- amorphous oxide of Ga and Zn in the atomic ratio 1:1, O atom (bonded to 1 Ga and 2 Zn; 2.99 Å from the defect) (the higher in coupling of 2 such) at an O vacancy holding one H (charge -1; as H on metal; the missing O was bonded to 2 Ga and 2 Zn; nearest metals Zn at 1.9 Å, Ga at 2.1 Å, Ga at 2.1 Å, Zn at 2.2 Å and Zn at 3.2 Å): LAK on r2SCAN geometries (remark: such values missed their lab check; a learned potential made the glass; metals trap two of the electrons, and in HSE06 such forms are almost never as stable as charge +1) C_Q(¹⁷O) 5.84 MHz
- H* + RuH2* → H2* + RuH* on Al-terminated RuAl(100): rev-vdW-DF2 (remark: this method puts whole depositions too far uphill) ΔE_rxn (species adsorbed separately) 1.15 eV
- dissociation of SiI3N(C(CH3)(NCH3))(CH3)* into Me-amd* and SiI3* on the Ni-terminated δ-Ni2Si(100) surface (axes b < a < c), Me-amd: N,N'-dimethylacetamidinate: RPBE//rev-vdW-DF2 (remark: not checked against measurements; a lower, chelated state may have been missed) ΔE_rxn (species adsorbed separately) -1.62 eV
- HN(CH3)2 adsorbed on the Si-terminated NbSi2(10-12) surface: rev-vdW-DF2 (remark: this method missed its lab check on binding energies) harmonic Gibbs free energy of adsorption at 10 Pa and 200 °C 0.12 eV, harmonic Gibbs free energy of adsorption at 10 Pa and 300 °C 0.37 eV, harmonic Gibbs free energy of adsorption at 10 Pa and 400 °C 0.62 eV
- wurtzite Al0.75Sc0.25N with Hf on 6.25% of the cation sites and compensating vacancies on 2.08% of the cation sites, (0001) film at +2% biaxial strain, one quasi-random Al32Sc12Hf3N48 cell, single domain: DFT-r2SCAN (remark: the same calculation in r2SCAN+rVV10 missed its lab check; functionals disagree widely) piezoelectric charge constant d33,f of a clamped film, perpendicular to the film plane 17.95 pm/V
- gas-phase silylation Ir(acac)(cod) + Si2H6 → Ir(SiH3)(cod) + SiH3OC(CH3)(CHC(CH3)(O)), acac: acetylacetonate, cod: 1,5-cyclooctadiene: r2SCAN-D4//ωB97X-D3(BJ) (remark: not checked against measurements; a far lower saddle may exist) relative enthalpy ΔH of the singlet TS in step 1 of 2 at 298 K (separated reactants as zero) 45.5 kJ mol⁻¹
- free-standing monolayer 1T-HfSe2: r2SCAN+rVV10 calculated bandgap energy (Eg) 0.95 eV
- Ir(CO) + F channel of gas-phase IrF(CO) dissociation: CCSD(T)//ωB97X-D3(BJ) (remark: not checked against measurements) bond strength (BDE, 0 K) 4.09 eV